{"compound": "tetragonal Mo2NbO6", "space_group": "P42nm", "method": "r²SCAN+U", "electron density-of-states effective mass [mₑ]": 2.8, "conduction-band effective DOS at 300 K [cm^-3]": 1.1e+20, "energy distance to the next-lowest conduction band with the same spin orientation [eV]": 0.64, "m_h* [mₑ]": 2.7, "m_dh* [mₑ]": 6.0, "effective density of states in the valence band at 300 K [cm^-3]": 3.7e+20}
{"compound": "2H-VS2", "space_group": "P63/mmc", "method": "r²SCAN+rVV10", "electron density-of-states effective mass [mₑ]": 8.2, "conduction-band effective DOS at 300 K [cm^-3]": 5.9e+20, "energy distance to the next-lowest conduction band with the same spin orientation [eV]": 0.00, "m_h* [mₑ]": 1.1, "m_dh* [mₑ]": 3.5, "effective density of states in the valence band at 300 K [cm^-3]": 1.6e+20}
{"compound": "trigonal InCaRbCl6", "space_group": "P-31c", "method": "r²SCAN+rVV10", "electron density-of-states effective mass [mₑ]": 1.0, "conduction-band effective DOS at 300 K [cm^-3]": 2.5e+19, "E_CB2 − E_CB1 [eV]": 0.06, "m_h* [mₑ]": 22, "m_dh* [mₑ]": 26, "effective density of states in the valence band at 300 K [cm^-3]": 3.3e+21}
{"compound": "orthorhombic SnK2O3", "space_group": "Pnma", "method": "DFT-r2SCAN", "electron density-of-states effective mass [mₑ]": 0.45, "conduction-band effective DOS at 300 K [cm^-3]": 7.5e+18, "E_CB2 − E_CB1 [eV]": 1.00, "m_h* [mₑ]": 6.3, "m_dh* [mₑ]": 7.5, "effective density of states in the valence band at 300 K [cm^-3]": 5.2e+20}
{"compound": "monoclinic Ba7Sb4O", "space_group": "C2/m", "method": "r²SCAN+rVV10", "electron density-of-states effective mass [mₑ]": 1.9, "conduction-band effective DOS at 300 K [cm^-3]": 6.8e+19, "E_CB2 − E_CB1 [eV]": 0.30, "m_h* [mₑ]": 2.5, "m_dh* [mₑ]": 4.9, "effective density of states in the valence band at 300 K [cm^-3]": 2.7e+20}
{"compound": "Tl2Sn2S3", "space_group": "C2/c", "method": "r²SCAN+rVV10", "electron density-of-states effective mass [mₑ]": 0.39, "conduction-band effective DOS at 300 K [cm^-3]": 6.1e+18, "E_CB2 − E_CB1 [eV]": 0.47, "m_h* [mₑ]": 0.77, "m_dh* [mₑ]": 1.5, "effective density of states in the valence band at 300 K [cm^-3]": 4.7e+19}
{"compound": "triclinic C8H8N8O7", "space_group": "P-1", "method": "r²SCAN+rVV10", "electron density-of-states effective mass [mₑ]": 11, "conduction-band effective DOS at 300 K [cm^-3]": 9.7e+20, "E_CB2 − E_CB1 [eV]": 0.00, "m_h* [mₑ]": 22, "m_dh* [mₑ]": 12, "effective density of states in the valence band at 300 K [cm^-3]": 9.8e+20}
{"compound": "triclinic C14H28N2O4", "space_group": "P-1", "method": "r²SCAN+rVV10", "electron density-of-states effective mass [mₑ]": 21, "conduction-band effective DOS at 300 K [cm^-3]": 2.4e+21, "E_CB2 − E_CB1 [eV]": 2.11, "m_h* [mₑ]": 7.9, "m_dh* [mₑ]": 13, "effective density of states in the valence band at 300 K [cm^-3]": 1.2e+21}
{"compound": "SrAgGaF6", "space_group": "P-31c", "method": "DFT-r2SCAN", "electron density-of-states effective mass [mₑ]": 0.54, "conduction-band effective DOS at 300 K [cm^-3]": 9.9e+18, "E_CB2 − E_CB1 [eV]": 1.93, "m_h* [mₑ]": 8.7, "m_dh* [mₑ]": 21, "effective density of states in the valence band at 300 K [cm^-3]": 2.3e+21}
{"compound": "Na3Pm2BiSe6", "space_group": "C2/m", "method": "r²SCAN+rVV10", "electron density-of-states effective mass [mₑ]": 1.4, "conduction-band effective DOS at 300 K [cm^-3]": 4.2e+19, "E_CB2 − E_CB1 [eV]": 0.17, "m_h* [mₑ]": 1.5, "m_dh* [mₑ]": 5.8, "effective density of states in the valence band at 300 K [cm^-3]": 3.5e+20}
{"compound": "monoclinic In6Ba8O17", "space_group": "C2/m", "method": "DFT-r2SCAN", "electron density-of-states effective mass [mₑ]": 0.42, "conduction-band effective DOS at 300 K [cm^-3]": 6.9e+18, "E_CB2 − E_CB1 [eV]": 0.77, "m_h* [mₑ]": 1.4, "m_dh* [mₑ]": 2.2, "effective density of states in the valence band at 300 K [cm^-3]": 8e+19}
{"compound": "orthorhombic SrGe2", "method": "DFT-r2SCAN", "electron density-of-states effective mass [mₑ]": 1.3, "conduction-band effective DOS at 300 K [cm^-3]": 3.9e+19, "E_CB2 − E_CB1 [eV]": 0.00, "m_h* [mₑ]": 0.32, "m_dh* [mₑ]": 0.58, "effective density of states in the valence band at 300 K [cm^-3]": 1.1e+19}